compound & system & theory & remark & result \\
\hline
amorphous InGaO_x (In/Ga = 3/1) & In atom (bonded to 5 O; to 6 O without the defect; 2.45 Å from the defect) at an O vacancy (charge 0; the missing O was bonded to 3 In and 1 Ga; nearest metals Ga at 1.5 Å, In at 1.8 Å, In at 2.4 Å, In at 3.3 Å and Ga at 3.3 Å) & DFT-r2SCAN & such values missed their lab check, which had only other elements; a learned potential made the glass & quadrupole coupling constant C_Q of ¹¹⁵In 137 MHz; electric field gradient asymmetry parameter 0.28 \\
amorphous InGaZnO4 & In atom (bonded to 5 O; to 6 O without the defect; 2.47 Å from the defect) at an O vacancy (charge +2; the missing O was bonded to 1 In, 1 Ga and 1 Zn; nearest metals Ga at 2.3 Å, In at 2.5 Å, Zn at 2.7 Å, Ga at 2.7 Å and Ga at 3.2 Å) & HSE06 on r2SCAN geometries & such values missed their lab check, which had only other elements; a learned potential made the glass & quadrupole coupling constant C_Q of ¹¹⁵In -171 MHz \\
amorphous In-Ga-Zn oxide (In:Ga:Zn = 2:1:3) & In atom (bonded to 6 O at 2.17 to 2.38 Å), defect-free, quenched sample 2 & r2SCAN with semicore states & such values missed their lab check, which had only other elements; a learned potential made the glass & quadrupole coupling constant C_Q of ¹¹⁵In 158 MHz \\
amorphous InZnO_x (In/Zn = 1/2) & In atom (bonded to 6 O; 3.23 Å from the defect) at interstitial H (charge -1; as H on metal; nearest metals Zn at 1.7 Å, Zn at 1.7 Å, Zn at 1.8 Å, Zn at 2.8 Å and In at 3.2 Å) & LAK on r2SCAN geometries & such values missed their lab check, which had only other elements; a learned potential made the glass; it may ionize in a larger cell; usually not the lowest form at this charge & quadrupole coupling constant C_Q of ¹¹⁵In -88 MHz \\
amorphous indium gallium zinc oxide with an atomic ratio of In:Ga:Zn = 4:2:3 & In atom (neighbours O at 2.16, 2.17, 2.20, 2.25 and 2.26 Å; H at 1.86 Å; nearest metal In at 3.16 Å; 1.86 Å from the defect) at interstitial H (charge -1; as H on metal; nearest metals In at 1.9 Å, In at 2.1 Å, In at 3.0 Å, Zn at 3.3 Å and Ga at 3.6 Å) & DFT-r2SCAN & such values missed their lab check, which had only other elements; a learned potential made the glass; usually not the lowest form at this charge; the sign means little, as η is near 1 & quadrupole coupling constant C_Q of ¹¹⁵In 86 MHz; electric field gradient asymmetry parameter 0.92 \\
amorphous In$_{2}$O$_{3}$ (a-In$_{2}$O$_{3}$) & In atom (bonded to 6 O at 2.06 to 2.52 Å), defect-free, melt-quenched sample 4 & LAK on r2SCAN geometries & such values missed their lab check, which had only other elements; a learned potential made the glass & quadrupole coupling constant C_Q of ¹¹⁵In -194 MHz \\
amorphous indium gallium zinc oxide with an atomic ratio of In:Ga:Zn = 2:1:1 & In atom (bonded to 5 O at 2.00 to 2.56 Å), defect-free, melt-quenched sample 1 & r2SCAN with semicore states & such values missed their lab check, which had only other elements; a learned potential made the glass & quadrupole coupling constant C_Q of ¹¹⁵In -164 MHz \\
amorphous In-Ga-Zn oxide (In:Ga:Zn = 4:1:1) & In atom (bonded to 5 O; to 6 O without the defect; 2.15 Å from the defect) at an O vacancy (charge 0; the missing O was bonded to 3 In and 1 Zn; nearest metals Zn at 1.9 Å, In at 2.0 Å, In at 2.1 Å, In at 2.3 Å and In at 3.7 Å) & HSE06 on r2SCAN geometries & such values missed their lab check, which had only other elements; a learned potential made the glass; it may ionize in a larger cell & quadrupole coupling constant C_Q of ¹¹⁵In 169 MHz \\
amorphous InGaO_x (In/Ga = 1/2) & In atom (with a share of the trapped electrons; neighbours O at 2.01, 2.10 and 2.22 Å; nearest metal Ga at 2.49 Å; 2.19 Å from the defect) at an O vacancy (charge 0; the missing O was bonded to 1 In and 2 Ga; nearest metals Ga at 1.6 Å, Ga at 1.8 Å, In at 2.2 Å, Ga at 3.2 Å and Ga at 3.5 Å) & DFT-r2SCAN & such values missed their lab check, which had only other elements; a learned potential made the glass & quadrupole coupling constant C_Q of ¹¹⁵In -492 MHz; electric field gradient asymmetry parameter 0.30 \\
amorphous indium gallium zinc oxide with an atomic ratio of In:Ga:Zn = 5:1:6 & In atom (bonded to 4 O; 3.88 Å from the defect) at an O vacancy holding one H (charge +1; as H on metal; the missing O was bonded to 1 In, 1 Ga and 1 Zn; nearest metals Ga at 1.8 Å, Zn at 2.0 Å, In at 2.5 Å, Zn at 3.3 Å and In at 3.8 Å) & HSE06 on r2SCAN geometries & such values missed their lab check, which had only other elements; a learned potential made the glass & quadrupole coupling constant C_Q of ¹¹⁵In 290 MHz \\
amorphous indium gallium zinc oxide with an atomic ratio of In:Ga:Zn = 3:1:1 & In atom (bonded to 5 O at 2.02 to 2.30 Å), defect-free, melt-quenched sample 3 & HSE06 on r2SCAN geometries & such values missed their lab check, which had only other elements; a learned potential made the glass; the sign means little, as η is near 1 & quadrupole coupling constant C_Q of ¹¹⁵In -368 MHz \\
amorphous InZnO_x (In/Zn = 1/1) & In atom (bonded to 6 O; 2.69 Å from the defect) at interstitial H (charge -1; as H on metal; nearest metals In at 1.7 Å, In at 1.9 Å, In at 2.7 Å, In at 2.8 Å and In at 3.4 Å) & DFT-r2SCAN & such values missed their lab check, which had only other elements; a learned potential made the glass; usually not the lowest form at this charge & quadrupole coupling constant C_Q of ¹¹⁵In -149 MHz; electric field gradient asymmetry parameter 0.20 \\
amorphous InZnO_x (In/Zn = 5/1) & In atom (bonded to 6 O at 2.03 to 2.47 Å), defect-free, melt-quenched sample 1 & LAK on r2SCAN geometries & such values missed their lab check, which had only other elements; a learned potential made the glass & quadrupole coupling constant C_Q of ¹¹⁵In -286 MHz \\
amorphous InZnO_x (In/Zn = 1/3) & In atom (bonded to 6 O at 2.14 to 2.31 Å), defect-free, melt-quenched sample 4 & LAK on r2SCAN geometries & such values missed their lab check, which had only other elements; a learned potential made the glass & quadrupole coupling constant C_Q of ¹¹⁵In -144 MHz \\
amorphous indium gallium zinc oxide with an atomic ratio of In:Ga:Zn = 10:1:1 & In atom (bonded to 6 O; 3.84 Å from the defect) at an O vacancy holding one H (charge -1; as H on metal; the missing O was bonded to 3 In; nearest metals Ga at 1.6 Å, In at 2.1 Å, In at 2.1 Å, In at 2.2 Å and In at 3.9 Å) & HSE06 on r2SCAN geometries & such values missed their lab check, which had only other elements; a learned potential made the glass; it may ionize in a larger cell; metals trap two of the electrons, and in HSE06 such forms are almost never as stable as charge +1 & quadrupole coupling constant C_Q of ¹¹⁵In 183 MHz \\
amorphous indium gallium zinc oxide with an atomic ratio of In:Ga:Zn = 2:2:1 & In atom (bonded to 6 O at 2.13 to 2.51 Å), defect-free, melt-quenched sample 8 & LAK on r2SCAN geometries & such values missed their lab check, which had only other elements; a learned potential made the glass & quadrupole coupling constant C_Q of ¹¹⁵In -137 MHz \\
amorphous In-Zn oxide (In:Zn = 2:1) & In atom (bonded to 6 O; 2.85 Å from the defect) at interstitial H (charge +1; as a hydroxyl; nearest metals Zn at 2.7 Å, In at 2.7 Å, In at 2.9 Å, Zn at 3.0 Å and In at 3.2 Å) & DFT-r2SCAN & such values missed their lab check, which had only other elements; a learned potential made the glass & quadrupole coupling constant C_Q of ¹¹⁵In 192 MHz; electric field gradient asymmetry parameter 0.89 \\
amorphous InGaO_x (In/Ga = 2/1) & In atom (bonded to 5 O at 2.05 to 2.22 Å), defect-free, melt-quenched sample 2 & r2SCAN with semicore states & such values missed their lab check, which had only other elements; a learned potential made the glass & quadrupole coupling constant C_Q of ¹¹⁵In -337 MHz \\
amorphous indium gallium zinc oxide with an atomic ratio of In:Ga:Zn = 1:1:4 & In atom (with a share of the trapped electrons; neighbours O at 2.21, 2.26, 2.31 and 2.65 Å; nearest metal Zn at 2.97 Å; 2.1 Å from the defect) at an O vacancy holding one H (charge -1; as H on metal; the missing O was bonded to 1 In, 1 Ga and 1 Zn; nearest metals Ga at 2.0 Å, In at 2.1 Å, Zn at 2.4 Å, In at 3.2 Å and Zn at 3.5 Å) & LAK on r2SCAN geometries & such values missed their lab check, which had only other elements; a learned potential made the glass; it may ionize in a larger cell; metals trap two of the electrons, and in HSE06 such forms are almost never as stable as charge +1 & quadrupole coupling constant C_Q of ¹¹⁵In -219 MHz; electric field gradient asymmetry parameter 0.79 \\
amorphous In-Ga-Zn oxide (In:Ga:Zn = 5:1:3) & In atom (bonded to 6 O at 2.13 to 2.39 Å), defect-free, quenched sample 2 & r2SCAN with semicore states & such values missed their lab check, which had only other elements; a learned potential made the glass & quadrupole coupling constant C_Q of ¹¹⁵In -151 MHz \\
amorphous indium gallium zinc oxide with an atomic ratio of In:Ga:Zn = 2:1:2 & In atom (bonded to 5 O; 3.55 Å from the defect) at interstitial H (charge -1; as H on metal; nearest metals Zn at 1.8 Å, In at 1.9 Å, Zn at 2.4 Å, In at 3.3 Å and Zn at 3.4 Å) & HSE06 on r2SCAN geometries & such values missed their lab check, which had only other elements; a learned potential made the glass; usually not the lowest form at this charge & quadrupole coupling constant C_Q of ¹¹⁵In 222 MHz \\
amorphous indium gallium zinc oxide with an atomic ratio of In:Ga:Zn = 3:1:2 & In atom (bonded to 6 O; 3.99 Å from the defect) at an O vacancy holding one H (charge -1; as H on metal; the missing O was bonded to 3 In and 1 Zn; nearest metals Zn at 1.7 Å, In at 2.1 Å, In at 2.4 Å, In at 2.5 Å and In at 3.5 Å) & DFT-r2SCAN & such values missed their lab check, which had only other elements; a learned potential made the glass; it may ionize in a larger cell; metals trap two of the electrons, and in HSE06 such forms are almost never as stable as charge +1 & quadrupole coupling constant C_Q of ¹¹⁵In 59 MHz; electric field gradient asymmetry parameter 0.06 \\
amorphous In-Ga-Zn oxide (In:Ga:Zn = 1:4:1) & In atom (bonded to 6 O at 2.10 to 2.34 Å), defect-free, quenched sample 1 & DFT-r2SCAN & such values missed their lab check, which had only other elements; a learned potential made the glass & quadrupole coupling constant C_Q of ¹¹⁵In -197 MHz; electric field gradient asymmetry parameter 0.53 \\
amorphous indium gallium zinc oxide with an atomic ratio of In:Ga:Zn = 1:2:1 & In atom (bonded to 5 O at 2.05 to 2.21 Å), defect-free, melt-quenched sample 4 & HSE06 on r2SCAN geometries & such values missed their lab check, which had only other elements; a learned potential made the glass & quadrupole coupling constant C_Q of ¹¹⁵In 349 MHz \\